DFT results

HfTa2B6 [P6_3/mmc, no. 194]
functional: DFT-r2SCAN
net moment: 0.00 μB per atom

Cs3CuO3 [Cmcm], bands: r2scan, kelvin: 600
functional: r2SCAN+DMFT on the frontier bands at 600 K, paramagnetic
paramagnet's gap by DMFT on the frontier bands: 4.0 eV
paramagnet's lasting local moment along one axis by DMFT on the frontier bands: 2 μB

Ba2OSe [R-3m, no. 166]
functional: DFT-r2SCAN
density: 5.47 g/cm³
energy above competing phases: 130 meV/atom
cohesive energy: 4.80 eV/atom

Li5Pt2H12 [R-3m, no. 166]
functional: DFT-r2SCAN
energy of formation: -0.33 eV per atom

CsNa2MnS4 [I-42m, no. 121]
functional: DFT-PBE
volume: 28.4 Å³ per atom

Cs3Fe4O8 [P-4, no. 81]
functional: r2SCAN+U
density: 4.34 g/cm³
energy above competing phases: 49 meV/atom

Co2NiAl4 [P4/mmm, no. 123]
functional: DFT-r2SCAN
remark: the magnetic order is undecided
net moment: 0.00 μB per atom

AgAl2Cl7 [Cc, no. 9]
functional: DFT-HSE06
calculated least direct gap: 5.52 eV

Sr2MgH2O2 [I4/mmm, no. 139]
functional: DFT-r2SCAN
volume: 13.1 Å³ per atom

HfTi2NbGe [I4/mmm]
functional: DFT-r2SCAN
energy of formation: -0.42 eV per atom

Cs2SnO3 [Cmcm]
functional: DFT-HSE06
calculated least direct gap: 4.19 eV

LiCoF4 [P2_1, no. 4]
functional: DFT-r2SCAN
calculated least direct gap: 1.13 eV